{"compound": "In₃Te₄ (indium telluride)", "space_group": "R3̄m, rhombohedral", "system": "(0001) in-plane biaxial strain of +0.8%", "method": "PBE+D3(BJ)", "out-of-plane strain ε⊥ for the (0001) orientation [%]": -0.912}
{"compound": "MgZn₂O₃ (magnesium zinc oxide)", "space_group": "Imm2, orthorhombic", "system": "at 15 GPa", "method": "r²SCAN", "effective mass of electrons [m₀]": 0.28}
{"compound": "AlAsGa₃P₃", "space_group": "Cm, monoclinic", "system": "(001) in-plane biaxial strain of +2%", "method": "HSE06@PBE", "calculated E_gap [eV]": 1.84}
{"compound": "AsBrCu₂", "space_group": "P3m1, trigonal", "method": "PBE+D3(BJ)", "formation energy from the elements [eV/atom]": 0.00}
{"compound": "AlGeHSr", "space_group": "P3m1, trigonal", "method": "HSE06@PBE", "calculated Eg (direct) [eV]": 1.750}
{"compound": "CaY₂CrO₆ (calcium yttrium chromium oxide)", "space_group": "R3̄, rhombohedral", "system": "at 4 GPa", "method": "LAK", "density of electronic states g(E) within roughly 0.2 eV on either side of the Fermi level [states/eV per atom]": 0.510, "spin polarization near the Fermi level [%]": 100, "largest single-site spin moment (m_max) [μ_B]": 2.132}
{"compound": "magnesium tin nitride", "space_group": "P3m1, trigonal", "system": "at the lattice parameters of MgGeN₂", "method": "r²SCAN", "bulk modulus [GPa]": 247}
{"compound": "Cu", "space_group": "Fm-3m", "method": "PET-OMAD-S (machine-learned potential)", "G_VRH [GPa]": 51.65, "Hill-averaged Young's modulus [GPa]": 139.2, "C11 [GPa]": 185.3, "C12 [GPa]": 135.5, "C44 [GPa]": 83.77, "ν_VRH": 0.347, "observed": "shear modulus 44 GPa (approximate value), Young's modulus 117 GPa (bulk material), C11 168.4 GPa (fcc), C12 121 GPa (fcc, single crystal, 298 K), C44 75 GPa (single crystal, 300 K), Poisson's ratio 0.326"}
{"compound": "CN₂Nb₂W", "space_group": "P3m1, trigonal", "method": "r²SCAN", "calculated E_gap [eV]": 0.00}
{"compound": "Zr₃Fe₃C (zirconium iron carbide)", "space_group": "Fd3̄m, cubic", "method": "GGA-PBE", "formation energy from the elements [eV/atom]": -0.36}
{"compound": "Sn6SSe2Te3", "space_group": "C2/m", "system": "+1% biaxial strain in the (001) plane", "method": "LDA", "volume [Å3/atom]": 27.8}
{"compound": "CdHgZn₃Te₅ (cadmium mercury zinc telluride)", "space_group": "Cc, monoclinic", "method": "PET-OMAD-S (machine-learned potential)", "volume [Å3/atom]": 30.4}
{"compound": "Hf3Nb3C4", "space_group": "P3m1", "system": "at 8 GPa", "method": "r²SCAN", "calculated E_gap [eV]": 0.00}
{"compound": "Pb2SSe", "system": "sheet, -0.75% biaxial strain in its plane", "method": "PBE0@PBE", "calculated E_gap [eV]": 2.26}
{"compound": "ordered Ga₀.₂₅Al₀.₇₅N", "space_group": "Cm, monoclinic", "system": "(001) in-plane biaxial strain of +0.5%", "method": "PBE+D3", "effective mass of electrons [m₀]": 0.31}
{"compound": "Cs₂Ag₂TiS₄ (cesium silver titanium sulfide)", "space_group": "P4₂/mcm, tetragonal", "method": "LDA", "remark": "doubtful: it includes the strain energy of another functional's geometry", "formation energy from the elements [eV/atom]": -1.13}
{"compound": "iron(II) bromide", "system": "sheet, biaxially strained in plane by +2%", "method": "r²SCAN", "remark": "without LO-TO splitting", "highest Γ-point phonon frequency [1/cm]": 224}
{"compound": "AuCoGeSi", "space_group": "Pmn2₁, orthorhombic", "system": "(010) in-plane biaxial strain of -3.6%", "method": "rev-vdW-DF2", "density of electronic states g(E) within roughly 0.2 eV on either side of the Fermi level [states/eV per atom]": 0.379}
{"compound": "zinc germanium nitride", "space_group": "R3̄m, rhombohedral", "method": "PET-OMat-S (machine-learned potential)", "bulk modulus [GPa]": 193}
{"compound": "KLaTi₂O₆ (potassium lanthanum titanium oxide)", "space_group": "P4/mmm, tetragonal", "system": "(100) in-plane biaxial strain of +1.5%", "method": "LDA", "cell parameter along the c axis [Å]": 7.863, "mass per unit volume [g/cm^3]": 5.234, "mean distance to the closest neighbouring atom [Å]": 2.088, "distance from potassium to the closest atom in its first coordination shell [Å]": 2.732, "distance from K to its farthest first-shell neighbor [Å]": 2.893, "out-of-plane strain ε⊥ for the (100) orientation [%]": -0.932}
{"compound": "intermetallic TiAuCu₂", "space_group": "P4/mmm, tetragonal", "system": "(001) in-plane biaxial strain of -3%", "method": "GGA-PBEsol", "calculated E_gap [eV]": 0.00}
{"compound": "TiWO5", "space_group": "I4mm", "system": "on the lattice of SnWO5", "method": "r²SCAN", "mean distance to the closest neighbouring atom [Å]": 1.882, "⟨d⟩ from the Ti site to its 5 NNs [Å]": 1.947}
{"compound": "intermetallic RbBi", "space_group": "P4/mmm, tetragonal", "method": "r²SCAN", "density of electronic states g(E) within roughly 0.2 eV on either side of the Fermi level [states/eV per atom]": 0.356, "average Fermi velocity [10⁵ m/s]": 10.69}
{"compound": "Nb₂S₅ (niobium sulfide)", "space_group": "I4/mmm, tetragonal", "method": "GGA-PBEsol", "formation energy from the elements [eV/atom]": -0.60}
{"compound": "ordered Ta₀.₂₅Nb₀.₇₅P", "space_group": "C2, monoclinic", "system": "(001) in-plane biaxial strain of -3%", "method": "PET-OMat-S (machine-learned potential)", "lowest q = 0 optical phonon frequency ν_opt (minus sign if imaginary) [1/cm]": 136.1}
{"compound": "ordered InP₀.₅As₀.₅", "space_group": "P3m1, trigonal", "method": "PBEsol+D3(BJ)", "bulk modulus [GPa]": 66}
{"compound": "LiBiV4O12", "space_group": "P-1", "method": "r²SCAN", "distance from Li to its farthest first-shell neighbor [Å]": 2.251}
{"compound": "intermetallic FeCoMnNi", "space_group": "Pmmm, orthorhombic", "system": "-2% [100] uniaxial strain", "method": "LDA", "magnetic moment per atom [μB/atom]": 0.94, "observed": "unstrained FeCoMnNi (fcc, Fm-3m): saturation moment per atom 0.19 μB (as-cast, not at 0 K)"}
{"compound": "copper monotelluride", "system": "sheet", "method": "GGA-PBE", "electron work function [eV]": 4.50}
{"compound": "Co3Rh", "space_group": "R-3m", "method": "GGA-PBE", "magnetic moment per atom [μB/atom]": 1.44}
{"compound": "Ge₃SSeTe", "space_group": "Cm, monoclinic", "method": "GLLB-SC", "effective mass of electrons [m₀]": 0.21}
{"compound": "CrGeTe₂", "space_group": "Pnnm, orthorhombic", "system": "(001) in-plane biaxial strain of -0.8%", "method": "BLYP", "magnetic moment per atom [μB/atom]": 1.00}